First-principles data

compound & symmetry & case & method & remark & result \\
\hline
zinc blende SiGe & - & Re on the Si site (Re$_\text{Si}$), atomically ordered alloy, net magnetization 2 μB/cell (q = +1), 1 μB/cell (q = 0) & DD-r2SCAN & such values missed their lab check & E$_{em}$^vert (e⁻ capture, initial q = +1) 0.99 eV; vertical absorption energy for exciting an electron from the defect at charge 0 to the conduction band 1.08 eV; optical ionization energy (vertical) for hole detrapping from charge +1 0.11 eV \\
beta-Si3N4 & P63/m & Pt on Si's site, net spin 1 μB at charge -1 and 0 μB at charge -2 & HISS & the spin is unsure; such values missed their lab check & E$_{em}$^vert (e⁻ capture, initial q = -1) 2.07 eV; vertical absorption energy for exciting an electron from the defect at charge -2 to the conduction band 3.82 eV; E$_{em}$ for hole capture at q = -2 (vertical, if radiative) 2.80 eV; optical ionization energy (vertical) for hole detrapping from charge -1 4.56 eV \\
monoclinic hafnium oxide & P2$_{1}$/c & C on the O site (C$_\text{O}$), O site type: 3 × Hf at mean 2.08 Å, spin polarization 1 μB at q = +1 and 0 μB at q = 0, metastable minimum used for q = 0 & DD-r2SCAN & it has rearranged away from the named sites; one charge is never the lowest (negative U); such values missed their lab check & E$_{em}$^vert (e⁻ capture, initial q = +1) 1.23 eV; vertical absorption energy for exciting an electron from the defect at charge 0 to the conduction band 4.14 eV \\
diamond cubic Si & Fd-3m & As on Si's site next to interstitial C, net spin 0 μB at charge +1 and 1 μB at charge 0, in a metastable form at charge 0 & HISS & such values missed their lab check & E$_{em}$^vert (e⁻ capture, initial q = +1) 0.38 eV; vertical absorption energy for exciting an electron from the defect at charge 0 to the conduction band 0.60 eV; E$_{em}$ for hole capture at q = 0 (vertical, if radiative) 0.82 eV; optical ionization energy (vertical) for hole detrapping from charge +1 1.04 eV \\